Compound; Space group; System; Method; Remark; Result
TMA precursor adsorbed on bare Cu₂O(111); -; coverage 0.81 per nm², intact; r2SCAN+rVV10; "not checked against measurements; counts from the monomer, though the vapour can be largely dimers; at best metastable, as a reacted form is lower in r2SCAN+rVV10"; E_slab+ads − E_slab − E_ads,free -2.42 eV
zinc-blende InAs; F4̄3m, #216; tantalum substituting for indium, charge +2, no free-carrier scattering, 1e20 defects/cm³; r2SCAN + T-matrix and Boltzmann transport; "this method missed its lab check on dopants that give free carriers; the defect's scattering is probably a little low; the change in the bonds probably reaches beyond the atoms calculated; the host's gap nearly or wholly closes in this functional"; "κ_lat(200 K) 18.8 W/m·K; κ_lat(400 K) 10.7 W/m·K; κ_lat(600 K) 7.37 W/m·K"
isolated neutral Be–Cr atom pair; -; lowest electronic state found, spin-unrestricted; scalar-relativistic ωB97M-V; unlike r2SCAN's; "net number of unpaired electrons at 0.125 Å 2; net number of unpaired electrons at 0.15 Å 2; net number of unpaired electrons at 0.2 Å 2; net number of unpaired electrons at 0.25 Å 2; net number of unpaired electrons at 0.3 Å 2; net number of unpaired electrons at 0.4 Å 2"
bare W(110); -; "reaction C5HF6O2* + H2O → Hhfac + OH* at a full inhibitor layer of hexafluoroacetylacetone (enol) (bound by Hhfac → C5HO2F6* + ½ H2; 2.0 per nm²), 1.48 nm² cell, gas at 10 Pa"; transition-state theory on rev-vdW-DF2//r2SCAN+rVV10; r2SCAN+rVV10 missed its lab check on layers' densities and losses; "log10 of the site-normalized net reaction rate in s⁻¹ at 150 °C, with competing channels neglected -23.0; log10 of the site-normalized net reaction rate in s⁻¹ at 250 °C, with competing channels neglected -17.0; log10 of the site-normalized net reaction rate in s⁻¹ at 350 °C, with competing channels neglected -13.0; log10 of the site-normalized net reaction rate in s⁻¹ at 450 °C, with competing channels neglected -10.1"
unsaturated Si bond on an Si atom bonded to one Ge, one O and one Si near the interface of HfO₂/SiO₂ on Si₀.₅Ge₀.₅(001) with the in-plane lattice constant of Si; -; 0.4 Å into the Si0.5Ge0.5 from interface 4, the lower (001) face of Si0.5Ge0.5 against SiO2, total charge 0, reaction: Si• + H2 → Si-H + H; RPBE + transition-state theory with a kT/h prefactor; "one path at one site in one model; the released atom ends up bonded, not free; the same calculation in HSE06 missed its lab check"; "order of magnitude, log10(k/s⁻¹), of the forward rate with zero-point vibrational energy correction at 125 °C 1.7; order of magnitude, log10(k/s⁻¹), of the forward rate with zero-point vibrational energy correction at 400 °C 6.5"
non-crystalline In₂O₃; -; O atom (bonded to 3 In at 2.03 to 2.13 Å) (the 2nd highest in coupling of 3 such), defect-free, quenched sample 4; DFT (r2SCAN); "such values missed their lab check; a learned potential made the glass"; "¹⁷O quadrupolar coupling constant C_Q 4.99 MHz; electric-field-gradient (EFG) asymmetry η 0.45"
polar Pca2₁ HfO₂ containing La on 6.25% of cation sites together with compensating O-site vacancies on 1.56% of O sites; -; stress-free, one quasi-random Hf30La2O63 cell, uniform polarization reversal with the polar and spacer layers swapping roles; r2SCAN+rVV10; another path to the same state is lower; "volume per cation at the transition state 35.57 Å^3; calculated band gap Eg (at the transition state) 4.12 eV"
amorphous In-Ga-Zn oxide (In:Ga:Zn = 1:1:2); -; "Zn atom (neighbours O at 1.90, 1.98, 1.98 and 1.99 Å; nearest metal In at 3.01 Å; 2.33 Å from the defect) at interstitial H (charge +1; as a hydroxyl; nearest metals Zn at 2.3 Å, In at 2.6 Å, In at 2.8 Å, Ga at 2.8 Å and Zn at 3.3 Å)"; LAK ΔSCF on r2SCAN geometries; "not checked against measurements; a learned potential made the glass; without the cell's charged background, about 0.2 eV higher per unit of positive charge"; Zn 2p XPS binding energy shift vs. the mean over Zn atoms in the defect-free film 0.47 eV
rs-Al₀.₆₇Sc₀.₃₃N with 4.17 cation% B; -; stress-free, one quasi-random Al30Sc16B2N48 cell; r2SCAN+rVV10; -; "effective coordination of N atoms 5.0; mean bond length at N sites 2.010 angstrom"
amorphous In-Ga-O with In:Ga = 1:1; -; "Ga atom (bonded to 4 O; 2.74 Å from the defect) at interstitial H (charge -1; as H on metal; nearest metals In at 1.8 Å, Ga at 2.7 Å, In at 2.8 Å, Ga at 2.9 Å and Ga at 3.1 Å)"; HSE06 on r2SCAN geometries; "such values missed their lab check; a learned potential made the glass; usually not the lowest form at this charge"; gallium-71 quadrupolar coupling C_Q -18.3 MHz
the gas-phase reaction Ta(iBu)Cl4 → TaHCl4 + Me2C=CH2; -; -; transition-state theory on r2SCAN-D4//PBE0-D3(BJ); "not checked against measurements; the saddle lies below the separated products"; "log10 of the first-order rate coefficient at the high-pressure limit, in s⁻¹, at 200 °C 3.4; log10 of the first-order rate coefficient at the high-pressure limit, in s⁻¹, at 300 °C 5.0; log10 of the first-order rate coefficient at the high-pressure limit, in s⁻¹, at 400 °C 6.2"
interstitially incorporated Cu in amorphous Ge₂As₃Se₅; -; charge +2, Fermi level at mid-gap, mean over cells' lowest sites; DD-PBE0 on r2SCAN geometries; "not checked against measurements; a learned potential made the glass; the guest binds to a flaw of the glass in some cells; charge or spin leaves the guest in some cells"; incorporation energy relative to an isolated Cu atom -2.24 eV
graphite(0001); -; one impact of a neutral 5 eV Ar atom, incident at 45° from the normal, on a line that passes 1.42 Å from C at the top and 0.43 Å from C at the top, slab at 0 K; r2SCAN molecular dynamics; "the total energy wasn't well conserved; one trajectory, not a mean"; highest single-atom carbon recoil energy in the target 0.43 eV
amorphous In-Ga-Zn oxide (In:Ga:Zn = 5:1:3); -; "O atom (of a hydroxyl; neighbours Zn at 2.25 Å (which has 5 O), In at 2.33 Å (6 O), In at 2.48 Å (5 O); H at 0.969 Å; 0.97 Å from the defect) at interstitial H (charge +1; as a hydroxyl; nearest metals Zn at 2.6 Å, In at 2.8 Å, Zn at 2.8 Å, In at 2.9 Å and Ga at 3.0 Å), 1 eV broadening, energy scale calibrated to ZnO's measured peak"; r2SCAN with a full core hole; "not checked against measurements; a learned potential made the glass; includes a lasting rearrangement of the glass"; "O K-edge XAS peak cross-section (1st of 3 peaks) 1.42 Mb; O K-edge absorption cross section at the 2nd of 3 peaks 0.77 Mb; maximum cross-section of the 3rd of 3 peaks in the O K-edge absorption spectrum 0.44 Mb"
HfZrO₄; Cmmm, #65; fluorine substituting for oxygen, on the 4g site with 1 Hf + 2 Zr neighbours at a mean 2.10 Å; DFT (r2SCAN); -; "no. of unpaired e⁻ (charge +1) 0.0; no. of unpaired e⁻ (charge 0) 1"
wurtzite AlN; P6₃mc, #186; rhenium substituting for aluminum, neutral; r2SCAN + T-matrix; not checked against measurements; phonon frequency at the scattering resonance 3.1 THz
sinoite (Si₂N₂O); -; titanium substituting for silicon, charge -1, spin 1/2, about C1 symmetry, nucleus: Si with 1 O at 1.63 Å and 3 N at 1.67 to 1.74 Å, 3.02 Å from the atom with the most spin; r2SCAN on HSE06 geometries; -; net spin within the atom's Voronoi cell 0.004 electrons
ZnSe; F4̄3m, #216; In replacing Zn at the coherent twin interface with (111) twin plane, a rotation twin, charge +1; HSE06 on r2SCAN geometries; not checked against measurements; "dopant segregation energy at the site closest to the fault plane, taken from the side of the polar fault with the lower dopant energy, negative values meaning segregation is favored -0.004 eV; minimum segregation energy over sites near the planar fault, for the side of the polar fault on which the defect has the lower energy, negative if bound to the fault -0.006 eV"
MoCpCl2 adsorbed on Mo(110); -; -; r2SCAN+rVV10//rev-vdW-DF2; "the same calculation in rev-vdW-DF2 missed its lab check; some starts fell apart, so it may be short-lived"; formation energy relative to Mo(s), CH₄(g), HCl(g) and H₂(g) 1.36 eV
gaseous bis(acetylacetonato)tin (Sn(acac)2); -; "C atom (bonded to H and 2 C; one of 2 alike), isolated molecule"; PBEsol ΔSCF on r2SCAN+rVV10 geometries; -; "C 1s CEBE (vs. vacuum, calibrated to one measured line) 289.65 eV; C 1s binding energy shift relative to C bonded to 4 H in gas-phase CH₄ -1.19 eV"
HfF₄ in the amorphous phase; -; ligand transfer F* + Hacac → acac* + HF, which hands acac to a top Hf atom (originally bonded to 6 F), 1.39 nm² cell; RPBE//r2SCAN+rVV10; "not checked against measurements; one site of one small amorphous model"; "energy of adsorption before the reaction step (negative if bound) -0.48 eV; E_rxn, isolated reactants to isolated products 0.00 eV; reaction energy before product desorption, relative to the separated reactants 0.38 eV; desorption energy of the volatile product -0.38 eV; E_rxn for the most stable form of the surface found, isolated reactants to isolated products -0.19 eV"
polar orthorhombic (Pca21) Hf0.5Zr0.5O2 with uncompensated vacancies on 3.12% of the O sites; -; stress-free, one quasi-random Hf16Zr16O62 cell, uniform polarization reversal with oxygen crossing the cation planes, through Pbcm; HSE06 on r2SCAN+rVV10 geometries; not checked against measurements; activation barrier for ferroelectric switching 163.6 meV per formula unit
AlCl₃ on the α-cristobalite SiO₂(101) facet with 4.9 NH₂ moieties per nm²; -; coverage 0.61 per nm², intact; ωB97M-V//r2SCAN+rVV10; "not checked against measurements; counts from the monomer, though the vapour can be largely dimers; the surface is metastable, as it has a lower form"; E_slab+ads − E_slab − E_ads,free -2.30 eV
NiSi; Pnma, #62; O substituting for Si in an off-center position; RPBE; not checked against measurements; "relative formation energy of O (most stable site = 0) under extreme Ni-rich conditions, at which a native defect forms at no energy cost 0.00 eV; relative formation energy of O (most stable site = 0) under extreme Si-rich conditions, at which a native defect forms at no energy cost 3.41 eV; formation energy above that of the most favorable O site, for chemical potentials at the middle of their allowed range 1.54 eV"